Crystal & Case & Theory & Remark & O K-edge absorption threshold (taken at a cross-section of 0.25 Mb) [eV] & O K-edge XAS centroid (528–548 eV) [eV] & Position of the 1st of 4 absorption peaks at the O K edge [eV] & O K-edge XAS peak position (peak 2 of 4) [eV] & O K-edge XAS peak energy E_peak (3rd of 4) [eV] & E_peak (O K-edge XAS, peak 4 of 4) [eV] \\
\hline
low-density amorphous InGaZnO4 (5.53 g/cm³) & O atom (neighbours Zn at 1.88 Å (which has 3 O), Zn at 1.93 Å (4 O), In at 2.01 Å (4 O); 3.39 Å from the defect) at an O vacancy (charge +2; the missing O was bonded to 2 In and 1 Zn; nearest metals Zn at 2.8 Å, In at 2.9 Å, Zn at 3.2 Å, In at 3.3 Å and Ga at 3.6 Å), 1 eV smearing, energy calibration from the experimental ZnO peak position & LAK with a full core hole on r²SCAN geometries & such values missed their lab check; a learned potential made the glass & 531.08 & 538.53 & 533.9 & 536.8 & 540.8 & 547.5 \\